Calculated properties

Crystal & Space group & Case & experimental value & Method & Remark & Result \\
\hline
HfTi$_{5}$Ge$_{4}$ & #83 & - & - & PET-OMat-S (machine-learned potential) & - & lowest optical phonon at the zone centre (negative if imaginary) 99.46 cm⁻¹ \\
NaCuZrTe3 & Cmcm & - & - & WC & - & calculated band gap 0.00 eV \\
ZnFe2O4 & I41/amd & - & ZnFe2O4 (spinel, Fd-3m): ordered moment 4 μB (for Fe, extrapolated to 0 K) & PBEsol & doubtful & density of states within about 0.4 eV of the Fermi level 0.627 states/eV per atom; largest spin moment on one atom 3.578 μB \\
Co4Ni3Ga & I4/mmm & - & - & PBEsol & - & calculated band gap 0.00 eV \\
B2 VRu & - & - & - & rev-vdW-DF2+SOC & - & density of states within about 0.2 eV of the Fermi level 1.693 states/eV per atom \\
BaSrCrNbO$_{6}$ & #216 & FM & - & r²SCAN & - & formation energy -3.10 eV per atom \\
VTaCoSi2 & I-4m2 & - & - & r²SCAN & - & density of states within about 0.2 eV of the Fermi level 0.659 states/eV per atom; spin polarisation near the Fermi level 10.13 %; largest spin moment on one atom 2.321 μB \\
Mg$_{3}$Pd$_{4}$Ga$_{2}$ & #164 & (0001)-plane biaxial strain: +1.2% & - & MACE-MPA-0 (machine-learned potential) & - & energy relative to the unstrained cell 2.949 meV/atom; mean in-plane stress, positive in tension 2.423 GPa \\
ScIrCoGe & #216 & - & - & r²SCAN & - & density 10.61 g/cm³; mean distance to the nearest neighbour 2.657 Å; lattice constant a 6.135 Å; mean distance from the Ge site to its 8 nearest neighbours 2.657 Å \\
AcAgSeO$_{6}$ & #149 & - & - & r²SCAN & - & calculated band gap 0.00 eV \\
Ru$_{3}$RhCo$_{6}$ & #156 & - & - & PBEsol & doubtful & density 10.76 g/cm³; mean distance to the nearest neighbour 2.475 Å; lattice constant a 2.592 Å; lattice constant c 20.14 Å; mean distance from the Ru site to its 12 nearest neighbours 2.567 Å \\
Ca₂HFBr₂ & P-4m2 & - & - & PBEsol & doubtful: it relaxed to a cell whose proportions differ from the given one's by over 8% & lowest optical phonon at the zone centre (negative if imaginary) 76.74 cm⁻¹; mean electronic relative permittivity 3.673; long-wavelength refractive index (mean over directions) 1.916; birefringence (extraordinary less ordinary index) -0.042 \\
Ag3PS4 & Pmn21 & -3.6% uniaxial strain along [010] & - & PBEsol+D3 & - & electron effective mass 0.22 electron masses \\
CaMnAlIn$_{2}$ & #123 & - & - & PET-OMat-S (machine-learned potential) & not the ground state & formation energy -0.07 eV per atom \\
Pt$_{6}$GeSi$_{2}$ & #69 & - & - & rSCAN & doubtful: it includes the strain energy of another functional's geometry & formation energy -0.63 eV per atom \\
Y$_{3}$AsO$_{6}$ & #148 & - & - & GW (G0W0 from r2SCAN) & - & calculated band gap 3.99 eV \\
CuAg & #11 & - & - & HISS & - & density of states within about 0.2 eV of the Fermi level 0.249 states/eV per atom; mean Fermi velocity 13.00 10⁵ m/s \\
C$_{5}$H$_{5}$BO$_{4}$ & #14 & - & - & r2SCAN+D3(BJ) & - & hole mass (harmonic mean over directions) 2.349 m_e \\
Ga$_{7}$P$_{3}$AsSb$_{3}$ & #44 & - & - & PBEsol & - & density of states within about 0.4 eV of the Fermi level 0.446 states/eV per atom \\
BaVCl$_{6}$ & #148 & ↑↑↓ spin order & - & r²SCAN & - & largest spin moment on one atom 1.021 μB; energy relative to the parallel start 3.384 meV per V atom \\
Ti$_{3}$FeS$_{6}$ & #148 & - & - & SevenNet-0 (machine-learned potential) & - & volume 16.4 Å³ per atom \\
FeCoCl$_{3}$I & #1 & in the CuCoCl$_{3}$I lattice & - & PBEsol & - & magnetic moment 1.17 μB per atom \\
IrPdNi₅ & Imm2 & - & - & PBEsol & - & density of states within about 0.2 eV of the Fermi level 1.667 states/eV per atom; spin polarisation near the Fermi level -46.60 %; largest spin moment on one atom 0.683 μB \\
Gd$_{3}$Pt$_{2}$In$_{3}$ & #189 & - & - & SevenNet-0 (machine-learned potential) & - & elastic constant C44 24.54 GPa; Poisson's ratio (Hill average) 0.380; longitudinal speed of sound in a polycrystal 3.148 km/s; transverse speed of sound in a polycrystal 1.386 km/s; elastic Debye temperature 160.8 K \\
MoNi2Cu & I4/mmm & - & - & MACE-MPA-0 (machine-learned potential) & - & shear modulus (Hill average) 94.19 GPa; Young's modulus (Hill average) 248.2 GPa; elastic constant C11 303.5 GPa; elastic constant C12 174.6 GPa; elastic constant C13 193.8 GPa; elastic constant C33 309.9 GPa \\
In$_{3}$GaP$_{3}$Sb & #8 & - & - & PBEsol & - & bulk modulus 61 GPa \\
Zn$_{3}$SiGe$_{2}$C$_{3}$S$_{3}$ & #159 & - & - & PBEsol & - & electron effective mass 0.34 electron masses \\
KMgBi & #129 & - & - & r²SCAN & without LO-TO splitting & highest zone-center phonon 253 cm⁻¹ \\
Cr$_{3}$Fe & #223 & - & - & MEAM (force field) & - & bulk modulus 188 GPa \\
ZrTaNb & #156 & (0001)-plane biaxial strain: -3.6% & - & PBEsol & - & calculated band gap 0.00 eV \\
Nb$_{5}$Sn & #65 & - & - & r²SCAN & - & lattice constant a 4.622 Å; lattice constant b 13.81 Å; lattice constant c 3.482 Å; density 8.717 g/cm³; mean distance to the nearest neighbour 2.846 Å \\
SnW$_{3}$Se$_{5}$Te$_{3}$ & #156 & - & - & PBEsol & - & density of states within about 0.4 eV of the Fermi level 0.483 states/eV per atom \\